BaNi₃FeO₈ (C2/m); r2SCAN+U; mass-specific isochoric heat capacity at 298 K: 0.472 J/g·K